Computed values

Compound; Symmetry; Case; Functional; Remark; Result
RuIr2Co; P4/mmm; (110) surface, 7.5 Å film; DFT (r2SCAN); doubtful; "density of states N(E) averaged over approximately EF ± 0.2 eV 1.043 states/eV per atom; spin polarisation in the vicinity of the Fermi level -30.15 %; largest on-site spin moment 2.089 μ_B"
(100)-oriented HfTi2Al2 surface; P4/mbm; 3.7-Å-thick slab; hybrid DFT (HSE06); -; density of states N(E) averaged over approximately EF ± 0.2 eV 0.856 states/eV per atom
(110)-oriented V3Au2 surface; I4/mmm; 4.3-Å-thick slab; HISS; -; density of states N(E) averaged over approximately EF ± 0.2 eV 0.560 states/eV per atom
(11-20)-oriented Ba2AuSi surface; R3m; 8.9-Å-thick slab; hybrid DFT (HSE06); -; density of states N(E) averaged over approximately EF ± 0.2 eV 0.470 states/eV per atom
Pd3Cu; P63/mmc; -; DFT (LDA); -; density of states N(E) averaged over approximately EF ± 0.2 eV 1.169 states/eV per atom
(100)-oriented Na3CrO4 surface; I-42m; 12.5-Å-thick slab; DFT (r2SCAN); -; "density of states N(E) averaged over approximately EF ± 0.2 eV 0.310 states/eV per atom; spin polarisation in the vicinity of the Fermi level 100 %; largest on-site spin moment 1.156 μ_B"
(101)-oriented Rh2Pt3 surface; I4/mmm; 8.1-Å-thick slab; DFT (PBEsol); -; density of states N(E) averaged over approximately EF ± 0.2 eV 1.869 states/eV per atom
(100)-oriented BaAg2GaGe surface; P4/nmm; 9.1-Å-thick slab; HSEsol; -; density of states N(E) averaged over approximately EF ± 0.2 eV 0.496 states/eV per atom
(101)-oriented MnFe2F8 surface; I-42m; 13.0-Å-thick slab; DFT (PBEsol); not the ground state; "density of states N(E) averaged over approximately EF ± 0.2 eV 0.602 states/eV per atom; spin polarisation in the vicinity of the Fermi level -63.75 %; largest on-site spin moment 4.213 μ_B"
(110)-oriented Sc4Zr5 surface; I4/mmm; 13.5-Å-thick slab; WC; -; density of states N(E) averaged over approximately EF ± 0.2 eV 1.617 states/eV per atom
hcp Ag; P63/mmc; (10-11) surface, 8.8 Å film; DFT (r2SCAN); -; density of states N(E) averaged over approximately EF ± 0.2 eV 0.279 states/eV per atom
LaNiGe; P63/mmc; (11-20) surface, 8.2 Å film; DFT (LDA); -; density of states N(E) averaged over approximately EF ± 0.2 eV 1.123 states/eV per atom
(100)-oriented Nb2Ti3C5 surface; C2/m; 4.4-Å-thick slab; DFT (PBEsol); -; density of states N(E) averaged over approximately EF ± 0.2 eV 0.645 states/eV per atom
In2Se (diindium selenide); -; (001) film, roughly 9 Å in thickness, outermost In sites occupied by Ag; hybrid DFT (HSE06); -; density of states N(E) averaged over approximately EF ± 0.2 eV 0.222 states/eV per atom
(101)-oriented Ta2Al surface; I4/mcm; 13.9-Å-thick slab; r2SCAN-L; -; density of states N(E) averaged over approximately EF ± 0.2 eV 0.787 states/eV per atom
(100)-oriented BaAgCuSb2 surface; P4/nmm; 9.4-Å-thick slab; optB88-vdW; -; density of states N(E) averaged over approximately EF ± 0.2 eV 0.431 states/eV per atom
RuO2 (ruthenia); P42/mnm; (100) face, 11.2-Å-thick slab; DFT (LDA); -; density of states N(E) averaged over approximately EF ± 0.2 eV 0.626 states/eV per atom
(10-10)-oriented Hf3Pt2NiAl3 surface; P-62m; 12.2-Å-thick slab; DFT (PBEsol); doubtful; density of states N(E) averaged over approximately EF ± 0.2 eV 0.557 states/eV per atom
MoVSeTe3; C2/m; sheet, layer number N = 1; rVV10; -; "density of states N(E) averaged over approximately EF ± 0.2 eV 0.570 states/eV per atom; spin polarisation in the vicinity of the Fermi level -24.44 %; largest on-site spin moment 0.737 μ_B"
(010)-oriented LaYPd2In4 surface; Amm2; 6.8-Å-thick slab; DFT (PBEsol); -; density of states N(E) averaged over approximately EF ± 0.2 eV 0.703 states/eV per atom
(101)-oriented HfCuGe2 surface; P4/nmm; 10.4-Å-thick slab; rev-vdW-DF2; -; density of states N(E) averaged over approximately EF ± 0.2 eV 0.514 states/eV per atom
Ti5WRu6; -; (001) film, about 13 Å thick ({110} on the underlying cubic axes), with Al for the outermost Ru; DFT (r2SCAN); -; density of states N(E) averaged over approximately EF ± 0.2 eV 0.473 states/eV per atom
AgBrCl; Cm; sheet, thickness of 3 layers; r2SCAN+D3(BJ); -; density of states N(E) averaged over approximately EF ± 0.2 eV 0.787 states/eV per atom
(100)-oriented LaRuIrB2 surface; I-4m2; 3.9-Å-thick slab; DFT (PBEsol); -; density of states N(E) averaged over approximately EF ± 0.2 eV 0.652 states/eV per atom